DFT results

ScGa5As (P4/nmm) by DFT-r2SCAN => heat of formation -0.29 eV per atom
Co<sub>2</sub>CrSi<sub>2</sub>V (Pmn2<sub>1</sub>, No. 31) by DFT-r2SCAN => V/N 12.0 A^3/atom
W4Tc (I4/m) by revTPSS => K<sub>0</sub> 329 GPa
Ba<sub>2</sub>CoN<sub>2</sub>Ni (C2/m, No. 12) by DFT-r2SCAN => K<sub>0</sub> 53 GPa
FeO<sub>6</sub>RuSr<sub>2</sub>(11-1) (C2/m, No. 12) by DFT-r2SCAN (remark: may be polar) => surface energy σ 1.25 J/m2
CoCr<sub>4</sub>LiS<sub>8</sub> (F-43m, No. 216) by DFT-r2SCAN => magnetic moment 0.58 μ_B/atom
Cu3As2 (C2/m) by r²SCAN+rVV10 => heat of formation 0.01 eV per atom
Fe<sub>9</sub>Mn<sub>3</sub>O<sub>16</sub> (P-4m2, No. 115) by r²SCAN+U => calculated density 4.95 g/cc, E<sub>hull</sub> (compound itself excluded from the hull) 4 meV per atom
Ir<sub>2</sub>NiO<sub>5</sub> (Cc, No. 9) by r²SCAN+U => calculated density 10.13 g/cc, E<sub>hull</sub> (compound itself excluded from the hull) 143 meV per atom
AuBiIn<sub>2</sub> (P-3m1, No. 164) by r²SCAN+rVV10 => V/N 26.2 A^3/atom
MnSe<sub>3</sub>Zr (P-31c, No. 163) by r²SCAN+rVV10 => largest local moment 4.33 Bohr magnetons, spontaneous magnetization 0.00 T, min(E<sub>non</sub>-FM) − E<sub>FM</sub> -75 meV per magnetic atom
Tl<sub>2</sub>Mn(SO<sub>4</sub>)<sub>2</sub>·6H<sub>2</sub>O (P2<sub>1</sub>/c, No. 14) by r²SCAN+U+rVV10 => K<sub>0</sub> 30 GPa
AlGaInMnO<sub>6</sub> (P3m1, No. 156) by DFT-HSE06 => calculated minimum direct energy gap 2.57 eV
Al<sub>9</sub>Fe<sub>6</sub>Ge (P4/nmm, No. 129), double counting: fixed, bands: pbesol, kelvin: 600 by PBEsol+DMFT at 600 K with a fixed double counting, paramagnetic => calculated paramagnetic-phase band gap from dynamical mean-field theory 0.0 eV, DMFT mass enhancement 1/Z 1.31, Sommerfeld coefficient γ per formula unit from DMFT 12.5 mJ/(mol K²), maximum persistent local magnetic moment along one axis in the paramagnetic state (DMFT) 0.19 Bohr magnetons, largest instantaneous local magnetic moment along one axis from DMFT 1.64 Bohr magnetons
Cr<sub>2</sub>SnTe<sub>5</sub> (Cmcm, No. 63) by r²SCAN+rVV10 => calculated electronic band gap 0.00 eV
Fe<sub>3</sub>MoSc<sub>2</sub> (R-3m, No. 166) by DFT-r2SCAN => K<sub>0</sub> 125 GPa